Simulation summary

Task: estimate the r2SCAN+rVV10 result for intermetallic K3Ag3Bi2 in R-3m.
Answer: electron mass (in the ab plane) 0.17 m_e and electron mass (along c) 5.2 m_e

Task: estimate the HSE06 result for C8H21NO4S in P-1.
Answer: calculated least direct gap 7.79 eV and calculated band gap with spin-orbit coupling 7.72 eV

Q: What does r2SCAN give for MnPt5Si in P4/mmm?
A: The sizes of spin moments (with spin-orbit coupling, Mn) is 4.09 μB and the net spin moment (with spin-orbit coupling) is 4.28 μB per formula unit.

Q: What does r2SCAN+rVV10 give for CuYCaTe2Se in Cmcm?
A: The band centre from the valence band top (filled shells, Te 5p) is -2.62 eV, the electrons per atom (filled shells, Se 4p) is 5.0 and the band centre from the valence band top (filled shells, Se 4p) is -3.54 eV.